Calculated properties

Within DD-PBE0 on HSE06 geometries, As on Si's site next to Be on Si's site in 4H-SiC (space group P63mc) (4H polytype, charge 0, spin 1/2, on the hexagonal site of Si and the quasi-cubic site of Si, about C1 symmetry, nucleus: Si with 4 C at 1.86 to 1.90 Å, 1.86 Å from the atom with the most spin, the highest in isotropic coupling's size of 3 such) (remark: the isotropic part lacks core polarization) is found to have an isotropic ²⁹Si hyperfine coupling a of 25.6 MHz and an axial ²⁹Si hyperfine coupling b (A∥ = a + 2b) of -1.04 MHz.